Computed values

With r2SCAN, we obtain for a V(Sc)^{×} center (site 3 of 5) in HfMgSc14 (space group P4/mmm, no. 123) (supercell size: 32 atoms) a mean outward shift of the defect site's first shell of neighbours of -0.008 Å and a largest shift of a host atom of 0.126 Å.

Calculations on a V(O)^{×} center (2-fold site) in AsAuO3 (space group C2/m, no. 12) (supercell size: 30 atoms) with r2SCAN yield a mean outward shift of the defect site's first shell of neighbours of -0.006 Å and a largest shift of a host atom of 0.208 Å.

Calculations on a neutral C vacancy in Zr2TaC2 (space group C2/c) (30-atom cell) with r2SCAN yield a mean outward shift of the defect site's first shell of neighbours of 0.063 Å and a largest shift of a host atom of 0.117 Å.

Calculations on a neutral Ni vacancy (next to 6 Ag and 6 Ni) in Ni7Ag2 (space group P-31m) (27-atom cell) with PBEsol yield a mean outward shift of the defect site's first shell of neighbours of 0.000 Å and a largest shift of a host atom of 0.033 Å.